- BiCr₂Si (P-1, #2): r²SCAN+rVV10 heat of formation -0.06 eV atom⁻¹
- Ni₂SbTe₆ (C2/m, #12), spin-unpolarized: r²SCAN+rVV10 average volume per atom 25.5 Å³ per atom
- CCu₂ScW (P4/nmm, #129): r2SCAN computed band gap 0.00 eV
- Be₂O₈P₂V (P-3c1, #165): r²SCAN+U crystallographic density Dx 3.24 g/cm^3, formation energy with respect to competing phases -28 meV atom⁻¹